Calculated properties

Ru(0001)-(2×2) with 0.25 ML of O in hcp sites, surface Ru atom (bonded to O and 9 Ru, and to F of the adsorbate; 1.2 Å below the adsorbate-free surface's top heavy atom; one of 3 alike) beside reacted SF4 (split into F3S (on Ru) and F (on Ru)), coverage 0.99 per nm²; r2SCAN ΔSCF on r2SCAN+rVV10 geometries (remark: its lab check passed, but had no case like this; other products may be lower); binding energy Eb of the ruthenium 3d5/2 level with respect to the Fermi energy after calibration to one experimental line: 280.22 eV; Ru 3d5/2 CLS relative to the substrate component: 0.23 eV; initial-state term of ΔEB(Ru 3d5/2) relative to the substrate line: 0.28 eV; final-state relaxation term in BE(Ru 3d5/2) − BE(substrate Ru 3d5/2): -0.05 eV
bare, unpassivated (110) RuAl, surface Ru atom (bonded to H, 6 Al and 4 Ru, and to C of the adsorbate; 0.1 Å above the adsorbate-free surface's top heavy atom) beside reacted SiMe3F (split into C2H6FSi (on Ru) and CH3 (on Ru)), coverage 1.00 per nm²; PBEsol ΔSCF on r2SCAN+rVV10 geometries (remark: its lab check passed, but had no case like this; its calibration, in a metal, may not carry over; other products may be lower); binding energy Eb of the ruthenium 3d5/2 level with respect to the Fermi energy after calibration to one experimental line: 278.85 eV